* Fe2CoSi in I4/mmm: r2SCAN (remark: doubtful) Voigt–Reuss–Hill shear modulus 34.61 GPa, Hill Young's modulus E<sub>H</sub> 97.55 GPa, mixing enthalpy with respect to Fm-3m Fe<sub>3</sub>Si and Fm-3m Co<sub>3</sub>Si 72.86 meV/atom, Poisson's ratio ν<sub>H</sub> in the Hill approximation 0.409, longitudinal sound velocity v<sub>l</sub> (polycrystalline) 5.526 km/s, transverse sound velocity v<sub>t</sub> of the polycrystalline aggregate 2.164 km/s
* TaNbW<sub>2</sub>Se<sub>8</sub> in P3m1: LDA electronic DOS in a window of about ±0.4 eV centered on the Fermi energy 0.388 states/eV per atom
* ordered Cs<sub>0.2</sub>Rb<sub>0.8</sub>Br in Immm: PBEsol (remark: without LO-TO splitting) maximum zone-center phonon frequency (no LO-TO splitting) 104 1/cm
* CaGe<sub>2</sub>P<sub>2</sub> in R-3m, neutral germanium self-interstitial (Ge<sub>i</sub>), calculated in a cell of 35 atoms: r2SCAN+SOC electronic DOS in a window of about ±0.4 eV centered on the Fermi energy 0.184 states/eV per atom
* TaNb<sub>4</sub>VC<sub>3</sub> in P3m1, germanium substituting for carbon (Ge<sub>C</sub>) (next to 3 Nb and 3 V), 1 out of 12: HSE06 electronic DOS in a window of about ±0.4 eV centered on the Fermi energy 0.365 states/eV per atom
* alpha-yttrium dicarbide(001), 15.4 Å slab: r2SCAN electronic DOS in a window of about ±0.2 eV centered on the Fermi energy 0.304 states/eV per atom
* Bi2Se3O10 in C2/c, Co substituting for Bi, 1 in 4: OFR2 total magnetization of the cell 4 μB, largest atomic spin magnetic moment 2.880 μB
* BaLaTe<sub>2</sub> in P6<sub>3</sub>/mmc: r2SCAN electronic DOS in a window of about ±0.4 eV centered on the Fermi energy 0.522 states/eV per atom
* In3Ga2As4Sb in R3m: PET-OMat-S (machine-learned potential) Voigt–Reuss–Hill shear modulus 21.54 GPa, Hill Young's modulus E<sub>H</sub> 56.12 GPa, elastic stiffness coefficient c<sub>11</sub> 80.11 GPa, elastic stiffness coefficient c<sub>12</sub> 31.57 GPa, elastic stiffness coefficient c<sub>13</sub> 27.16 GPa, elastic stiffness coefficient c<sub>33</sub> 94.91 GPa
* Sc4In2AlN7 in Cm, neutral In vacancy (site 2 of 2), 42-atom cell: r2SCAN+D3(BJ)-ATM (remark: doubtful: the moment doesn't fit the electron count, so bands are partly filled on this k-mesh) total magnetization of the cell 2.259 μB, largest atomic spin magnetic moment 0.461 μB
* Fe5Si3 in P63/mcm, Ir substituting for Fe (8-fold site), 1 in 20: EV93 electronic DOS in a window of about ±0.4 eV centered on the Fermi energy 0.797 states/eV per atom, spin polarization P close to the Fermi level -52.29 %, total magnetization of the cell 32.39 μB, largest atomic spin magnetic moment 2.069 μB
* TiNbC(11-20) in R3m, 4.6 Å slab: AM05 (remark: doubtful: the k-mesh, or the interpolation on it, may be too coarse) electronic DOS in a window of about ±0.2 eV centered on the Fermi energy 1.125 states/eV per atom
* Co<sub>2</sub>Fe<sub>3</sub>Ni<sub>3</sub> in P4mm: MACE-MPA-0 (machine-learned potential) volume 11 Å³ per atom
* Cd<sub>2</sub>Zn<sub>2</sub>SeTe<sub>3</sub> in P-4m2: HSE06 calculated maximum gap around the Fermi energy 1.639 eV, calculated electronic gap between occupied and empty levels 1.639 eV
* hafnium diboride in P-3m1, sulfur substituting for boron (S<sub>B</sub>), 1 out of 36: r2SCAN+D3(BJ)-ATM electronic DOS in a window of about ±0.4 eV centered on the Fermi energy 0.167 states/eV per atom
* AgCu<sub>3</sub>Al<sub>6</sub> in P3m1, zinc substituting for copper (Zn<sub>Cu</sub>) (site 1 of 3), 1 out of 12: HSE06 electronic DOS in a window of about ±0.4 eV centered on the Fermi energy 0.239 states/eV per atom